First-principles data

compound; space group; case; theory; remark; result
CaPd3Al2; P6/mmm; -; HSEsol; -; atomic volume 17.4 Å3/atom
Ca2PtAuN; No. 123; carbon-for-nitrogen substitution (C_N), site fraction 1/8; DFT-HSE06; -; energy of substitution 0.45 eV
FeIr6Pt; No. 123; neutral iridium vacancy defect (Vac_Ir) (next to 8 Ir and 4 Pt), 32-atom supercell, referenced to the pure elements; rMS-RPBEl; doubtful: it includes the strain energy of another functional's geometry; formation enthalpy 1.30 eV
TiTaAl4; No. 63; -; DFT-PBEsol; -; density of states within about 0.4 eV of the Fermi energy 0.441 states/eV per atom
CsMgBr3; No. 194; (10-10) facet, 6.5 Å slab; DFT-r2SCAN; -; calculated energy gap 5.11 eV
MnGe; No. 191; -; PBEsol+DMFT; -; "largest paramagnetic-state d-shell local moment at long times 1.811 μB; highest instantaneous on-site magnetic moment of the d electrons 2.543 μB"
ordered ZrIn0.5Al0.5; No. 119; (100) facet, 6.2 Å slab; DFT (LDA); doubtful: it includes the strain energy of another functional's geometry; surface energy 1.82 J m-2
Rb2N3I; No. 127; germanium-for-nitrogen substitution (Ge_N) (5-fold site), site fraction 1/12; r2SCAN0; doubtful; calculated widest band gap in the vicinity of the Fermi level 1.948 eV